Simulation summary

[transition-state theory on optB88-vdW//r2SCAN+rVV10] amorphous SiO2 with a methylated surface, used as a model of SiOCH, having 2.8 Si-CH3 and 1.4 OH per square nanometer, reaction O-H* + MoOF4 → O-MoF4(OH)*, 1.45 nm² cell, gas at 10 Pa (remark: r2SCAN+rVV10 missed its lab check on sticking probabilities; a higher saddle may lie on the way; an unconfirmed saddle; one patch of a glass that a learned potential made; the slab may have a lower form; with estimated vibrations): log10 k_fwd (k_fwd in s⁻¹, adsorbed reactant) at 250 °C = -0.3
[transition-state theory on HSE06-D3(BJ)//r2SCAN+rVV10] non-crystalline Si3N4 with 4.3 surface NH2 and 4.3 surface NH per square nanometer, reaction MoOF4 → MoOF3* + F* (opening one of the surface's Si-N bonds), 1.16 nm² cell, gas at 10 Pa (remark: r2SCAN+rVV10 missed its lab check on sticking probabilities; an electron probably moves on adsorption; its edge-sharing tetrahedra may be unusually reactive; one patch of a glass that a learned potential made; the slab has a lower form): log10 k_fwd (k_fwd in s⁻¹, adsorbed reactant) at 250 °C = 5.2